TM predicts that the rhodium palladium antimonide Rh₂PdSb (I4/mmm) has a density of states N(E) averaged over approximately EF ± 0.4 eV of 0.957 states/eV per atom.

DFT-LDA predicts that Mo₃S₆Se₂V (P-6m2) has a density of states N(E) averaged over approximately EF ± 0.4 eV of 0.191 states/eV per atom, a degree of spin polarisation around EF of -3.20 % and a highest spin moment of any atom of 0.624 μ_B.

HSE predicts that lanthanum incorporated on the calcium sublattice (site 1 of 2) in calcium aluminum silicide Ca₂Al₃Si₄ (P2₁) (1 in 8) has a density of states N(E) averaged over approximately EF ± 0.4 eV of 0.299 states/eV per atom.

GGA-PBEsol gives intermetallic Mo₂MnV₂Co (C2/m) a density of states N(E) averaged over approximately EF ± 0.4 eV of 1.278 states/eV per atom, a GH of 97.30 GPa, an aggregate Young's modulus Y (VRH) of 259.7 GPa, a highest phonon frequency at q = 0 for the cell used in the calculation of 400.3 1/cm, a formation energy referenced to the R-3m phases of Mo₂Mn₃Co and Mo₂V₃Co of -31.48 meV per atom and a VRH Poisson's ratio of 0.335.